Computed values

| Crystal | Symmetry | Method | Rigidity modulus [GPa] | E [GPa] |
|---|---|---|---|---|
| Ga2ZnGe2O8 | Cmce | r2SCAN meta-GGA | 80 | 208 |
| InAg3Mg2 | P-3m1 | r2SCAN meta-GGA | 29 | 78 |
| BiBa3N6 | Pm-3 | r2SCAN meta-GGA | 8 | 23 |
| V2HgO6 | Pbcn | r2SCAN+U | 36 | 99 |
| VBO4 | I4_1/amd | r2SCAN meta-GGA | 180 | 445 |
| AuNi2Sc3SiSb2 | P3m1 | r2SCAN meta-GGA | 65 | 163 |
| GaCr2B | P6_3/mmc | r2SCAN meta-GGA | 114 | 273 |
| Hg2SiSe4 | I-42m | r2SCAN+rVV10 | 13 | 36 |
| Ti2HfC3 | P-3m1 | r2SCAN meta-GGA | 188 | 453 |
| TcW | P4_2/mmc | r2SCAN meta-GGA | 127 | 337 |
| AlBe2Ir | Fm-3m | r2SCAN meta-GGA | 46.3 | 128 |
| ZnNb3N | Cmcm | r2SCAN meta-GGA | 99 | 257 |